* YBiCr₂O₈ (F222): r²SCAN+U crystallographic density Dx 5.37 g/cm³, formation energy with respect to competing phases 45 meV atom⁻¹
* Ni₃H (P6₃22): DFT-r2SCAN crystallographic density Dx 8.72 g/cm³, formation energy with respect to competing phases 63 meV atom⁻¹, cohesive energy (E_coh) 4.02 eV/atom, N(EF) 1.11 per eV per atom
* orthorhombic MnNiSi: DFT-PBE crystallographic density Dx 6.55 g/cm³, formation energy with respect to competing phases -24 meV atom⁻¹, cohesive energy (E_coh) 4.88 eV/atom, N(EF) 0.41 per eV per atom
* KMgBi (P4/nmm): r²SCAN+rVV10 crystallographic density Dx 4.57 g/cm³, formation energy with respect to competing phases -156 meV atom⁻¹, cohesive energy (E_coh) 2.38 eV/atom
* CaLa₄Te₇ (P3̄m1): r²SCAN+rVV10 crystallographic density Dx 5.36 g/cm³, formation energy with respect to competing phases 135 meV atom⁻¹, cohesive energy (E_coh) 4.81 eV/atom
* InAsF₆ (R3̄): DFT-r2SCAN crystallographic density Dx 4.17 g/cm³, formation energy with respect to competing phases 279 meV atom⁻¹, cohesive energy (E_coh) 3.58 eV/atom
* Rb₂AgRhF₆ (Fm3̄m): DFT-r2SCAN crystallographic density Dx 5.04 g/cm³, formation energy with respect to competing phases -38 meV atom⁻¹, cohesive energy (E_coh) 3.77 eV/atom
* orthorhombic gadolinium scandium oxide: DFT-PBE crystallographic density Dx 6.52 g/cm³, formation energy with respect to competing phases 16 meV atom⁻¹, cohesive energy (E_coh) 6.93 eV/atom [measured: density = 6.638 g/cm³ (perovskite, from unit-cell volume)]